HSE06 hybrid DFT gives stannite Ag2ZnGeS4 an atomic volume of 21.8 Å3/atom.
SCAN+rVV10 gives Mg5InAl (P4/mmm) an E_form of 0.00 eV per atom.
PET-OMat-S+D3(BJ) (machine-learned potential) predicts that Be2SnZn2Te5 (Imm2) has an E_form of -0.25 eV per atom.
DFT-LDA predicts that In2S2BrI (Cm) has an atomic volume of 28.7 Å3/atom.